Au3Ag5Si2 [Cmcm, no. 63], no spin / r2SCAN / ΔH_f: -0.03 eV/atom
La3As4 [C2/m, no. 12] / r²SCAN+rVV10 / ΔH_f: -1.54 eV/atom
TiCo3S5 [P-3m1, no. 164] / r²SCAN+rVV10 / ΔH_f: -0.83 eV/atom
Ti2BaO4 [Cm, no. 8] / r²SCAN+U / ΔH_f: -3.17 eV/atom
Mn2Sr4NCl9 [I-42m, no. 121] / r²SCAN+U+rVV10 / ΔH_f: -2.31 eV/atom
BeHgO2 [P21, no. 4] / r²SCAN+rVV10 / ΔH_f: -1.66 eV/atom
SnCdLu6O12 [Pcca, no. 54] / HSE06 / ΔH_f: -3.11 eV/atom
PmP2O6Br [P-1, no. 2] / r²SCAN+rVV10 / ΔH_f: -2.65 eV/atom
LaAlO3 (lanthanum aluminium oxide) [C2/c, no. 15] / r²SCANh / ΔH_f: -3.51 eV/atom [observed: LaAlO3 (perovskite, R-3c): formation enthalpy = -1801.6 kJ/mol (298 K)]
BiLiSe2 [R-3m, no. 166] / r²SCAN+rVV10 / ΔH_f: -0.83 eV/atom
CaZrWN4 [P-1] / r2SCAN / ΔH_f: -1.27 eV/atom
ReCr3O8 [P-3m1, no. 164] / HSE06 / ΔH_f: -1.88 eV/atom
Bi2S5 [P-1] / r²SCAN+rVV10 / ΔH_f: -0.28 eV/atom
InCo2Th2 [P4/mbm, no. 127] / r2SCAN / ΔH_f: -0.25 eV/atom
FeCoZnCuS4 [P21, no. 4] / r²SCAN+rVV10 / ΔH_f: -0.55 eV/atom
K2O (dipotassium monoxide) [C2/m, no. 12] / r2SCAN / ΔH_f: -0.96 eV/atom [observed: K2O (cubic, Fm-3m): formation enthalpy = -363.2 kJ/mol, or -1.255 eV/atom (298.15 K)]
Nb2MoZn6 [P63/mmc] / r2SCAN / ΔH_f: -0.18 eV/atom
Sc5Si2 [C2/m, no. 12] / r2SCAN / ΔH_f: -0.46 eV/atom
NbOF [P-1, no. 2] / r2SCAN / ΔH_f: -2.76 eV/atom
AlNiAsSe [P3m1, no. 156] / r²SCAN+rVV10 / ΔH_f: -0.57 eV/atom
MoZn3O6 [P63/mcm, no. 193] / r2SCAN / ΔH_f: -1.50 eV/atom
Zn2Sc2S5 [Cc] / r²SCAN+rVV10 / ΔH_f: -1.62 eV/atom
Nb4Si3 [C2/c] / r2SCAN / ΔH_f: -0.51 eV/atom
SrInGaO4 [P-1] / r2SCAN / ΔH_f: -2.28 eV/atom
Ir3Fe2B [P63/mmc, no. 194] / r2SCAN / ΔH_f: -0.16 eV/atom
MoGaYO6 [P21/c, no. 14] / r2SCAN / ΔH_f: -2.60 eV/atom
NiTeO4 [P21212, no. 18] / r²SCAN+U / ΔH_f: -1.15 eV/atom
tetragonal silver indium disulfide / r2SCAN / ΔH_f: -0.58 eV/atom
Ba2K2SCl4 [I4/mmm, no. 139] / r2SCAN / ΔH_f: -2.34 eV/atom
AlFeO3 [P2/c, no. 13] / r²SCAN+U / ΔH_f: -2.52 eV/atom
ZrInCuTe4 [P4122, no. 91] / r²SCAN+rVV10 / ΔH_f: -0.56 eV/atom
CuMoO4 [P21] / r²SCAN+U / ΔH_f: -1.48 eV/atom [observed: CuMoO4 (P-1): formation enthalpy = -225 kcal/mol (298 K)]